Calculated properties

BN [P6_3mc], I3 stacking fault, also called T2, on the (0001) plane, repeated every 50 Å by HSE06 on r2SCAN geometries => computed band gap of the unfaulted crystal 6.521 eV
isolated neutral Ne–Ba atom pair, lowest electronic state found by scalar-relativistic r2SCAN => energy difference ΔE between the second-lowest and lowest electronic configurations found at a separation of 2.8 Å 0.46 eV, energy difference ΔE between the second-lowest and lowest electronic configurations found at a separation of 3 Å 0.46 eV, energy difference ΔE between the second-lowest and lowest electronic configurations found at a separation of 3.25 Å 0.45 eV, energy difference ΔE between the second-lowest and lowest electronic configurations found at a separation of 3.5 Å 0.46 eV
amorphous In-Ga-Zn oxide (In:Ga:Zn = 4:1:1), O atom (neighbours Ga at 1.84 Å (which has 4 O), Zn at 1.87 Å (4 O), In at 2.15 Å (5 O)), defect-free, quenched sample 4, 1 eV broadening, energy scale calibrated to ZnO's measured peak by r2SCAN with half a core hole (remark: such values missed their lab check; a learned potential made the glass) => photon energy at which the O K-edge absorption cross section first reaches 0.25 Mb 532.13 eV, centre of gravity of the oxygen K-edge X-ray absorption spectrum over 528–548 eV 539.02 eV, position of the 1st of 4 absorption peaks at the O K edge 533.8 eV, O K-edge absorption peak energy (2nd of 4 peaks) 535.5 eV, energy of the 3rd of 4 peaks in the O K-edge XAS spectrum 536.9 eV, O K-edge XANES peak energy (peak 4 of 4) 547.0 eV
wurtzite GaN, Zn–B defect pair (Zn_Ga–B_Ga), charge -1, C1 symmetry, local vibrational mode: the 5th highest of 8, mainly a stretch of N-B, in a phonon gap by r2SCAN meta-GGA => mode kinetic energy fraction on N at 1.70 Å from the defect's B 0.34, fraction of the mode's kinetic energy localized on the defect's B atom 0.28, mode kinetic energy fraction on N at 1.68 Å from the defect's B 0.10, mode kinetic energy fraction on N at 1.67 Å from the defect's B 0.06, vibration angle of the defect's B atom with respect to the c-axis 15 degrees
O-deficient site (V_O) with added H close to the a-SiO2/a-InGaZnO4 interface, 1.3 Å into the amorphous InGaZnO4 from interface 1 by HISS (remark: one site in one model; a lower structure may be missing; the passivant doesn't stay bonded at the defect; includes a wider rearrangement of the stack; not checked against measurements) => energy released on binding a free H atom, with the defect in charge state +2 both before and after 2.21 eV, H binding energy with E_F at the valence band edge of a-InGaZnO4 (free-atom reference, positive = bound) 6.12 eV, E_bind of H (isolated-atom reference, positive = stable against loss of the atom), E_F at mid-gap of amorphous InGaZnO4 4.34 eV
clean W(110), ordered monolayer of the alcohol C12H26O (R-OH → RO* + ½ H2, R = dodecyl), 3.54 molecules per nm², 1 per cell by BEEF-vdW on rev-vdW-DF2 geometries (remark: this kind of calculation missed its lab check; such changes were mostly too negative) => work function change upon coating -2.07 eV
M-phase (P21/c) HfO2 (001) film with 6 layers of metal ions and vacuum on both sides, with 1 NH3 taken up on each face per 26 Å² cell by r2SCAN+rVV10 (remark: not checked against measurements; sensitive to the arrangement of H) => avg. bond length of NH2 bound to 2 cations (lower-E_vac face) 2.25 Å, avg. Bader charge of 2-fold cation-coordinated NH2 on the slab face with lower E_vac -0.58 e, mean bond distance from O to its 2 nearest-neighbor cations at the surface where the vacuum level is lower 2.01 Å, mean net Bader charge of O with 2 nearest-neighbor cations at the face with the lower E_vac -1.29 e, mean bond distance from O to its 3 nearest-neighbor cations at the surface where the vacuum level is lower 2.10 Å, mean net Bader charge of O with 3 nearest-neighbor cations at the face with the lower E_vac -1.32 e
low-density a-InGaZnO4 model with ρ = 4.75 g·cm⁻³, O atom (bonded to 2 In and 1 Zn; 3.27 Å from the defect) at interstitial H (charge -1; as H on metal; nearest metals In at 1.7 Å, In at 3.0 Å, Ga at 3.2 Å, In at 3.3 Å and Zn at 3.6 Å) by r2SCAN meta-GGA (remark: such values missed their lab check; a learned potential made the glass; usually not the lowest form at this charge) => ¹⁷O QCC (C_Q) 5.82 MHz, quadrupolar asymmetry parameter η_Q 0.58